{"formula": "the reaction Ru(acac)* + H* → Ru* + Hacac* on Ru(10-15)", "case": "Hacac: acetylacetone (enol), acac: acetylacetonate", "xc": "harmonic transition-state theory on optB88-vdW//rev-vdW-DF2", "remark": "the same calculation in rev-vdW-DF2 missed its lab check on barriers; the saddle is only one stage's, and another may be higher; DFT didn't follow the whole path", "log10(kf/s⁻¹) at 200 °C, per site at unit coverages": -4.5, "log10(kf/s⁻¹) at 300 °C, per site at unit coverages": -1.4, "log10(kf/s⁻¹) at 400 °C, per site at unit coverages": 0.8, "log10 kb (s⁻¹ per site, unit coverages) at 300 °C": 4.6}
{"formula": "Sn₇Ru₃", "sg": "Im-3m, No. 229", "case": "at the r2SCAN equilibrium geometry", "xc": "r²SCAN", "average carrier speed at the Fermi level [×10⁵ m/s]": 4.19}
{"formula": "an extra Au atom in amorphous Ta75Si25", "case": "relaxed from the largest voids, mean over sites", "xc": "RPBE on r2SCAN geometries", "remark": "not checked against measurements; a learned potential made the glass", "incorporation energy with respect to bulk Au [eV]": 1.46}
{"formula": "initially bare NiAl(110), after adsorbing 13.0 N per nm²", "case": "reaction NH3(g) → N(surface) + 3/2 H2(g), 0.92 nm² cell", "xc": "RPBE//r2SCAN+rVV10", "remark": "r2SCAN+rVV10 missed its lab check; a rebuilt layer, which a real surface needn't reach", "average reaction energy from zero to this coverage [eV]": 0.77}
{"formula": "Nb(110) with 3.3 F/nm² on the terrace", "case": "etch step *NbO + *F → NbOF(g) (the Nb is an adatom, and takes F from the terrace), surface unit cell of 1.23 nm²", "xc": "r2SCAN+rVV10", "remark": "the open-shell product is less sure", "ZPE(separated products) − ZPE(reactants) [eV]": -0.03}
{"formula": "loss of one H atom from adsorbed SiH₂OH to the W(110) surface, leaving SiHOH* and H*", "xc": "rev-vdW-DF2", "remark": "not checked against measurements", "ΔrE for separately adsorbed species [eV]": -0.40}
{"formula": "c-CH₂CH₂CH₂CH₂CH₂/Ir(111)", "xc": "detailed balance with unit sticking on r2SCAN+rVV10//rev-vdW-DF2", "remark": "the same calculation in rev-vdW-DF2 missed its lab check on binding energies", "log10 k_des (s⁻¹) at 200 °C": 7.6, "log10 k_des (s⁻¹) at 300 °C": 9.1, "log10 k_des (s⁻¹) at 400 °C": 10.1}
{"formula": "gaseous SiO(OH)2", "case": "name: dihydroxooxosilicon", "xc": "ωB97X-D3(BJ)", "length of the shortest bond between central Si and ligand O [Å]": 1.512, "longest centre–ligand distance r_max(Si–O) [Å]": 1.615, "θ_min(O–Si–O) [deg]": 104, "maximum O–Si–O valence angle [deg]": 128}
{"formula": "Al₀.₆₇Sc₀.₃₃N (wurtzite), La content 8.33% of cation sites", "case": "(0001)-oriented film at 0% biaxial strain, single Al₂₈Sc₁₆La₄N₄₈ special quasirandom structure, lowest unconstrained polarization-switching path found for 48 formula units", "xc": "r2SCAN+rVV10", "volume per cation site at the transition state [Å³]": 24.89, "c/a ratio at the transition state": 1.557, "calculated band gap (at the transition state) [eV]": 2.8}
{"formula": "otherwise H-passivated Si(001)-2×1 surface", "case": "reaction GeH2* → Ge* + H2(g) (elimination from an adsorbed fragment; the group's H leaves with one of its own H atoms) bridging neighbouring atoms of two dimers in one row (Si and Si), surface cell area 2.36 nm²", "xc": "ωB97M-V//r2SCAN+rVV10 with a CCSD(T) cluster correction", "remark": "not checked against measurements", "activation energy [eV]": 1.79, "reverse activation energy from the adsorbed products [eV]": 1.10}
{"formula": "GaN (10-10) (clean surface, in-plane strain −3.0%)", "case": "neutral Si atom on Ga's site, surface cell area 1.24 nm²", "xc": "rev-vdW-DF2//r2SCAN+rVV10", "remark": "r2SCAN+rVV10 missed its lab check; includes a rearrangement of the surface; the reference has a trapped carrier, so it depends on that one's depth", "surface segregation energy referenced to layer 6, negative if favored [eV]": -0.04, "6th-to-2nd-layer segregation energy, negative when segregation is favoured [eV]": -1.14, "E(layer 4) − E(layer 6) [eV]": -0.33}
{"formula": "amorphous InGaZnO4", "case": "O atom (of a hydroxyl; neighbours Zn at 2.02 Å (which has 5 O), Zn at 2.14 Å (4 O), In at 2.40 Å (6 O); H at 0.989 Å; 0.99 Å from the defect) at interstitial H (charge -1; as a hydroxyl; nearest metals Zn at 2.4 Å, Zn at 2.4 Å, Zn at 2.5 Å, In at 2.7 Å and Ga at 2.8 Å)", "xc": "r2SCAN ΔSCF", "remark": "a learned potential made the glass; metals trap two of the electrons, and in HSE06 such forms are almost never as stable as charge +1; includes a lasting rearrangement of the glass; without the cell's charged background, about 0.2 eV higher per unit of positive charge", "ΔEB(O 1s) with respect to the pristine-film O average [eV]": 0.80}
{"formula": "gas-phase dissociation Si(NH2)(NMe2)3 → Si(NMe2)3 + NH2", "xc": "B2GP-PLYP-D3(BJ)//ωB97X-D3(BJ)", "remark": "not checked against measurements", "D_0 [eV]": 4.68}
{"formula": "gas-phase DEA reaction NbF₂Cl₂ + e⁻ → NbF₂Cl + Cl⁻", "xc": "PBE0-D3(BJ)//ωB97X-D3(BJ)", "remark": "not checked against measurements", "0 K thermochemical threshold energy [eV]": 0.57}
{"formula": "free-standing monolayer arsenene (buckled honeycomb)", "xc": "r2SCAN+rVV10", "remark": "such values missed their lab check", "valence band maximum vs. vacuum [eV]": -5.67}
{"formula": "gaseous B(OiPr)3", "case": "name: triisopropoxyborane", "xc": "r2SCAN-D4//ωB97X-D3(BJ)", "remark": "not checked against measurements", "vertical ionisation energy (VIE) [eV]": 9.08, "adiabatic ionisation potential (AIP) for forming the rearranged cation [eV]": 8.54}
{"formula": "reaction of HF with Si(OH)₃–OSiH₃ (model compound for SiO₂) that cleaves the Si–O linkage in aqueous solution", "case": "no further explicit waters, etchant at 1 mol/L, associative path", "xc": "LC-ωPBE-D3(BJ)/SMD//B3LYP-D4", "remark": "this method missed its lab check", "overall free-energy barrier ΔG‡ (25 °C, largest climb from the reactants or any earlier minimum) [kJ mol⁻¹]": 97.9, "common logarithm of the transition-state theory (TST) rate per bond per second in 1 molar etchant at 25 °C": -4.4}
{"formula": "bare RuAl(110)", "case": "Cl atom (in Cl3MoO; bonded to Mo, and to Ru of the surface) of reacted MoOCl4 (split into Cl3MoO (on Al and Ru) and Cl (on Al and Ru)), coverage 1.00 per nm²", "xc": "r2SCAN+rVV10", "remark": "other products may be lower", "Cl–Mo bond length [Å]": 2.36, "Cl(adsorbate)-Ru(surface) bond distance [Å]": 2.40, "height along the surface normal, measured from the adsorbate-free slab's topmost heavy atom [Å]": 2.5}
{"formula": "amorphous SiO₂ slab terminated with OH at an areal density of 4.1 nm⁻²", "case": "etch step (*O)3SiF + Cl2(g) → (*O)2SiClF + *OCl (Cl2 breaking the Si-O back bond), reacting Si: initial d(Si-F) = 1.58 Å, d(Si-O) = 1.60, 1.61, 1.63 Å, 1.63 Å bond broken, 1.45 nm² supercell", "xc": "rev-vdW-DF2//r2SCAN+rVV10", "remark": "not checked against measurements; one patch of a glass that a learned potential made; one site of one small amorphous model; the reference surface relaxed to a lower form; the surface is metastable, as it has a lower form", "initial-state adsorption energy Ead (negative for binding) [eV]": -0.41, "reaction energy from separated reactants to product [eV]": 0.58, "relative energy of the product at the best site found (separated reactants as zero) [eV]": 0.09}
{"formula": "gadolinium and scandium co-doped monoclinic HfO₂ (P21/c) on 3.12% and 3.12% of cation sites respectively, with 1.56% of O sites vacant for charge compensation", "case": "fully relaxed, single Hf₃₀GdScO₆₃ SQS", "xc": "LDA", "remark": "not checked against measurements", "mean optical dielectric constant": 4.94}
{"formula": "one Zn atom on free-standing monolayer 1H-WSe2 with two neighbouring empty Se columns", "xc": "HSE06+rVV10 on r2SCAN+rVV10 geometries", "remark": "not checked against measurements", "permeation barrier across the sheet, referenced to the landing site [eV]": 1.00}
{"formula": "SrZrO₃ with the perovskite structure", "case": "pseudomorphic (110) layer, equibiaxial strain 0%, crystal symmetry P-1, pseudocubic axis convention a ≤ b", "xc": "GGA-PBEsol", "remark": "not checked against measurements", "a-axis lattice constant [Å]": 4.083, "unit cell parameter b [Å]": 4.094, "c [Å]": 4.089, "volume per formula unit [Å³]": 68.36, "⟨B–X–B⟩ angle (B = octahedral cation, X = bridging anion) [deg]": 155.1, "max(abs(α − 90°), abs(β − 90°), abs(γ − 90°)) [deg]": 0.3}
{"formula": "Al₀.₇₅Sc₀.₂₅N (wurtzite), Ga content 25% of cation sites", "case": "zero pressure, one Al₂₄Sc₁₂Ga₁₂N₄₈ SQS, single-domain state", "xc": "r2SCAN+rVV10", "remark": "not checked against measurements", "33 component of the piezoelectric stress tensor e [C/m2]": 1.92, "31 component of the piezoelectric stress tensor e [C/m2]": -0.65, "15 component of the piezoelectric stress tensor e [C/m2]": -0.29, "e31,f [C/m2]": -1.57}
{"formula": "m-Hf₀.₅Zr₀.₅O₂ (111) slab in vacuum (P21/c, 5 cation layers)", "case": "alternating Hf/Zr planes, (2×1) surface cell, no adsorbates", "xc": "r2SCAN+rVV10", "remark": "not checked against measurements", "distance between cation planes 1 and 2, counting inward from the surface (average of top and bottom faces) [Å]": 2.818, "distance between cation planes 2 and 3, counting inward from the surface (average of top and bottom faces) [Å]": 2.830}
{"formula": "amorphous HfO2 with 6.7 OH per nm²", "case": "MoCl5 adsorbed on a full inhibitor layer of (dimethylamino)trimethylsilane (bound by SiMe3(NMe2) + H* → SiC3H9* + C2H7N; 2.5 per nm²), 1.19 nm² cell", "xc": "transition-state theory on optB88-vdW//r2SCAN+rVV10", "remark": "not checked against measurements; one patch of a glass that a learned potential made; with estimated vibrations", "Arrhenius parameter Ea of molecular desorption at 400 °C [eV]": 0.78, "log10 of the rate coefficient for molecular desorption in s⁻¹ at 250 °C": 9.0, "log10 of the rate coefficient for molecular desorption in s⁻¹ at 400 °C": 10.7, "log10 of the rate coefficient for molecular desorption in s⁻¹ at 550 °C": 11.8}
{"formula": "amorphous InGaZnO_x (In/Ga/Zn molar ratio 10/1/1)", "case": "In atom (bonded to 6 O; 2.65 Å from the defect) at an O vacancy holding two H (charge +2; as one H on metal and a hydroxyl; the missing O was bonded to 4 In; nearest metals In at 2.1 Å, In at 2.2 Å, In at 2.3 Å, In at 2.3 Å and In at 3.4 Å)", "xc": "r²SCAN", "remark": "such values missed their lab check, which had only other elements; a learned potential made the glass", "¹¹⁵In quadrupolar coupling constant C_Q [MHz]": 195, "ηQ": 0.15}
{"formula": "cleavage of hydrogen from surface-bound C₂H₅, with C₂H₄ and H both staying adsorbed, on tetragonal MoSi₂(112) terminated by silicon", "xc": "r2SCAN+rVV10//rev-vdW-DF2", "remark": "the same calculation in rev-vdW-DF2 missed its lab check", "activation energy (Ea) relative to the adsorbed reactant state [eV]": 1.97}
{"formula": "uncovered (0001) face of cobalt", "case": "C atom (in C8H10O2Ru; bonded to O and Ru, and to 3 Co of the surface; one of 2 alike) of the adsorbed product of the step Ru(dmbd)(CO)3 → Ru(dmbd)(CO)2* + CO* (dmbd = 2,3-dimethylbutadiene), 1.19 nm⁻² coverage", "xc": "r2SCAN on r2SCAN+rVV10 geometries", "remark": "the product may have lower forms", "ground-state q_Bader(C) [e]": 0.47, "Q_Bader of C (final state, incl. core-hole charge) [e]": -0.23, "increase in the adsorbate's Bader electron population with the core hole (an overestimate of the charge transfer)": 1.07}
{"formula": "hydrogen interstitial defect in amorphous In-Ga-Zn oxide of metal composition In:Ga:Zn = 1:4:1", "case": "q = -1, hydroxyl with O–Zn = 2.01 Å and O–In = 2.16 Å, next O at 2.35 Å from H", "xc": "r²SCAN", "remark": "a learned potential made the glass; this method's wavenumbers just missed their lab check", "O-H stretching frequency in the harmonic approximation [1/cm]": 3737, "R_O-H [Å]": 0.966, "Bader charge of H [e]": 0.58}
{"formula": "Cu(110) slab, initially bare, with H surface coverage of 11.2 atoms per square nanometre", "case": "removal of one surface atom as CuH(g), surface unit cell of 0.72 nm²", "xc": "r2SCAN+rVV10", "remark": "not checked against measurements; an upper bound", "lowest removal energy found among the sites, with any ligands supplied by the surface [eV]": 4.13}
{"formula": "Al₂O₃ on GaAs(001) (As-term.)", "case": "Al atom (bonded to 4 O at 1.74 to 1.79 Å; 4.3 Å into the amorphous Al2O3 from the interface) in a stack", "xc": "HSE06 ΔSCF", "remark": "atoms' shifts narrowly missed their lab check; one small model of the interface; the frozen core made Al's shifts 12% off in test molecules", "ΔBE(Al 2p) vs. the amorphous Al₂O₃ interior mean [eV]": -0.63}
{"formula": "the gas-phase ion-pair formation e⁻ + IrCp(CO)(NMe3) → IrCp(CO)⁻ + NMe3⁺ + e⁻", "xc": "ωB97M-V//ωB97X-D3(BJ)", "remark": "not checked against measurements", "0 K thermochemical threshold energy [eV]": 7.93}